| Compound | Space group | Theory | Largest lasting moment of a d shell in the paramagnet [μB] | Largest instantaneous moment of a d shell [μB] |
|---|---|---|---|---|
| CrFePd5Pt | Amm2, No. 38 | PBEsol+DMFT | 4.062 | 4.198 |